First-principles data

Crystal	Space group	Case	Theory	Remark	Result
tetragonal Cs$_2$ZnH$_4$	I4/mmm, No. 139	-	hybrid DFT (HSE06)	-	theoretical band gap 2.50 eV
rhombohedral Sr$_2$NiGe	R3m, No. 160	-	DFT (PBEsol)	-	phonon-limited resistivity at 300 K 52.7 μΩ cm
cubic TiFe$_2$Al	Fm-3m, No. 225	-	DFT (LDA)	doubtful: it includes the strain energy of another functional's geometry	energy of formation -0.54 eV/atom
trigonal MnRu$_3$Ga$_2$	P-3m1, No. 164	same cell size and shape as MnNi$_3$Ga$_2$	DFT (r2SCAN)	without LO-TO splitting	top optical phonon 310 cm-1